{"formula": "RuSbP", "sg": "Pmn21", "xc": "DFT (PBEsol)", "heat of formation [eV atom⁻¹]": -0.42}
{"formula": "BaPbHf2O6", "sg": "Amm2", "case": "tin at the lead position, site fraction 1/4", "xc": "Hartree-Fock", "calculated largest Eg near the Fermi energy [eV]": 10.50, "calculated highest occupied to lowest unoccupied eigenvalue gap [eV]": 10.50}
{"formula": "CuAu-ordered CuAlSe2", "sg": "P-4m2", "case": "Zn substituting for Cu, 1 in 8", "xc": "r²SCAN+rVV10", "maximum spin magnetic moment on a single atom [Bohr magnetons]": 0.064}
{"formula": "MgRh2PdB", "sg": "P2/m", "case": "lithium at the palladium position, site fraction 1/6", "xc": "HSE12s", "near-Fermi-level density of states (DOS, window half-width ≈ 0.4 eV) [states/eV per atom]": 0.524}
{"formula": "Zr3C2", "sg": "R-3m", "case": "neutral hydrogen interstitial, C-rich environment, 35 atoms per supercell", "xc": "DFT (PBEsol)", "formation energy E_f [eV]": -0.94}
{"formula": "Sb6STe8", "sg": "Cm", "case": "freestanding sheet, 1 ML", "xc": "r²SCAN+D3(BJ)", "heat of formation [eV atom⁻¹]": -0.08}
{"formula": "Ca2PtPdSn4", "sg": "Amm2", "case": "silver at the palladium position, site fraction 1/4", "xc": "DFT (PBEsol)", "ΔE_sub [eV]": 1.30}
{"formula": "SrPt2GaGe", "sg": "P4/nmm", "xc": "r2SCAN meta-GGA", "a-axis length [Å]": 4.359, "c lattice constant [Å]": 10.38, "calculated density [g/cc]": 10.44, "mean nearest-neighbour distance [Å]": 2.698, "shortest interatomic distance [Å]": 2.532}
{"formula": "Au4InSb3", "sg": "Cm", "xc": "RPA@r²SCAN", "remark": "doubtful: it includes the strain energy of another functional's geometry", "enthalpy of mixing ΔH_mix from the P21/m end members AuSb and AuIn [meV atom⁻¹]": 5.402}
{"formula": "Ru2IrCo", "sg": "P-6m2", "case": "platinum at the cobalt position, 12.5% Pt substitution", "xc": "DFT (PBEsol)", "remark": "doubtful", "M_tot per cell [Bohr magnetons]": 5.968, "maximum spin magnetic moment on a single atom [Bohr magnetons]": 1.019}
{"formula": "(100) NpOSe surface", "sg": "P4/nmm", "case": "7.6 Å thick", "xc": "DFT (PBEsol)", "remark": "doubtful", "E_vac − EF [eV]": 4.55}
{"formula": "NiSiP2", "sg": "P-4m2", "case": "neutral phosphorus vacancy, 32-site supercell", "xc": "DFT (PBEsol)", "near-Fermi-level density of states (DOS, window half-width ≈ 0.4 eV) [states/eV per atom]": 0.420}
{"formula": "Ru2Ni6SiGe3", "sg": "Pm", "xc": "r2SCAN meta-GGA", "near-Fermi-level density of states (DOS, window half-width ≈ 0.4 eV) [states/eV per atom]": 0.621, "enthalpy of mixing ΔH_mix from the Pmc21 end members RuNi3Ge2 and RuNi3Si2 [meV atom⁻¹]": -5.690}
{"formula": "ScNi4Cu", "sg": "F-43m", "case": "neutral copper vacancy, 24-atom cell, chemical potentials of the pure elements", "xc": "DFT (PBEsol)", "formation energy E_f [eV]": 1.58}
{"formula": "NiBi2F8", "case": "freestanding sheet", "xc": "r2SCAN meta-GGA", "maximum spin magnetic moment on a single atom [Bohr magnetons]": 1.751}
{"formula": "TiMoMn4", "sg": "F-43m", "case": "copper at the manganese position, site fraction 1/16", "xc": "r2SCAN meta-GGA", "near-Fermi-level density of states (DOS, window half-width ≈ 0.4 eV) [states/eV per atom]": 1.230}